DFT results

Compound  System  Theory  Remark  Formation energy of substitutional W on the Ti site (referenced to the elemental solids) [eV]  Segregation energy E_seg with respect to the same type of site at a depth of 4.5 Å (negative if this site is favoured) [eV]
substitutional W on the Ti site 4.2 Å below the Si-terminated C49-TiSi₂(021) surface  axes a < c < b  r2SCAN+rVV10 on rescaled rev-vdW-DF2 geometries  the same calculation in rev-vdW-DF2 missed its lab check on pure metals; the real surface would probably be partly covered by its own adatoms  1.50  -0.11